| Formula | Case | Functional | Remark | Solute segregation energy E_segr from the film's mid-thickness (negative for favourable segregation) [eV per Al] |
|---|---|---|---|---|
| free-standing ZrO2 slab (parent phase: antipolar orthorhombic Pbca, orientation: (001), cation layers: 6) | 10.1 × 5.3 × 5.1 Å indexing cell, bare, 1 Zr replaced by Al and 1 H in interstitial sites per 53 Å² cell, dopants in the top cation layer | r2SCAN+rVV10 | this method missed its lab check; includes a lasting rearrangement of the host with the dopants in the middle; includes a rearrangement of a face with the dopants in the middle | -1.764 |